formula & space group & theory & result \\
\hline
NpCoGe$_2$ & Cmcm, No. 63 & r²SCAN & average Bader volume of Np 21.0 Å^3; average Bader volume of Co 13.5 Å^3; average Bader volume of Ge 18.3 Å^3 \\
ScTaB$_4$ & P6/mmm, No. 191 & r²SCAN & average Bader volume of Sc 9.3 Å^3; average Bader volume of Ta 11.5 Å^3; average Bader volume of B 9.0 Å^3 \\
Ag$_5$In$_2$Cl$_{12}$ & C2/m, No. 12 & r2SCAN+rVV10 & average Bader volume of Ag 18.9 Å^3; average Bader volume of In 13.6 Å^3; average Bader volume of Cl 27.3 Å^3 \\
Er2(SO4)3 & Pbcn & r²SCAN & average Bader volume of Er 12.9 Å^3; average Bader volume of S 3.4 Å^3; average Bader volume of O 17.5 Å^3 \\
C$_8$H$_{13}$Cl$_2$N$_5$O$_4$Zn & P-1, No. 2 & r2SCAN+rVV10 & average Bader volume of Zn 11.6 Å^3; average Bader volume of C 6.8 Å^3; average Bader volume of O 16.0 Å^3; average Bader volume of N 13.9 Å^3; average Bader volume of H 4.4 Å^3; average Bader volume of Cl 34.9 Å^3 \\
KCaBiF$_6$ & P-6, No. 174 & r²SCAN & average Bader volume of K 17.2 Å^3; average Bader volume of Ca 11.6 Å^3; average Bader volume of Bi 15.2 Å^3; average Bader volume of F 13.4 Å^3 \\
Na3Y3PdO8 & R-3m & r²SCAN & average Bader volume of Na 8.4 Å^3; average Bader volume of Y 12.7 Å^3; average Bader volume of Pd 11.8 Å^3; average Bader volume of O 16.5 Å^3 \\
C$_9$H$_{22}$ClNO$_6$ & P-1, No. 2 & r2SCAN+rVV10 & average Bader volume of C 6.9 Å^3; average Bader volume of H 4.4 Å^3; average Bader volume of O 15.4 Å^3; average Bader volume of N 8.2 Å^3; average Bader volume of Cl 33.1 Å^3 \\
KIBrF & R3m, No. 160 & r2SCAN+rVV10 & average Bader volume of K 20.7 Å^3; average Bader volume of I 46.0 Å^3; average Bader volume of Br 42.0 Å^3; average Bader volume of F 16.9 Å^3 \\
Zr$_2$Ta$_4$C$_3$As$_3$ & C2/c, No. 15 & r²SCAN & average Bader volume of Zr 12.2 Å^3; average Bader volume of Ta 12.9 Å^3; average Bader volume of C 12.8 Å^3; average Bader volume of As 21.1 Å^3 \\
Ge$_7$Si$_9$ & Pm, No. 6 & r²SCAN & average Bader volume of Ge 22.8 Å^3; average Bader volume of Si 19.9 Å^3 \\
YTiAs & P4/nmm, No. 129 & r²SCAN & average Bader volume of Y 17.5 Å^3; average Bader volume of Ti 14.2 Å^3; average Bader volume of As 28.7 Å^3 \\
titanium diphosphate & P2$_1$, No. 4 & r²SCAN & average Bader volume of Ti 6.8 Å^3; average Bader volume of P 2.8 Å^3; average Bader volume of O 16.0 Å^3 \\
Nb$_3$V$_8$Sn & P3m1, No. 156 & r²SCAN & average Bader volume of Nb 17.1 Å^3; average Bader volume of V 13.6 Å^3; average Bader volume of Sn 22.2 Å^3 \\
Nb2VRu9 & P4/mmm & r²SCAN & average Bader volume of Nb 11.9 Å^3; average Bader volume of V 9.1 Å^3; average Bader volume of Ru 15.2 Å^3 \\
LiYb$_3$Cd$_2$ & P-3m1, No. 164 & r²SCAN & average Bader volume of Li 4.2 Å^3; average Bader volume of Yb 23.2 Å^3; average Bader volume of Cd 42.8 Å^3 \\